First-principles data

PBEsol on HSE06 geometries predicts that antisite C on the Si sublattice complexed with a Ti dopant on a Si site (CSi–TiSi) in 4H-SiC (4H polytype, charge -1, spin 1/2, on the quasi-cubic site of Si and the quasi-cubic site of Si, about C1 symmetry, nucleus: C with 3 Si at 1.84 to 1.85 Å and 1 Ti at 2.10 Å, 2.1 Å from the atom with the most spin) has an isotropic ¹³C hyperfine coupling constant of -6.07 MHz, an axial component b of the carbon-13 hyperfine tensor (A∥ = a + 2b) of 0.41 MHz and a site spin magnetisation (Voronoi-cell integration) of 0.001 electrons.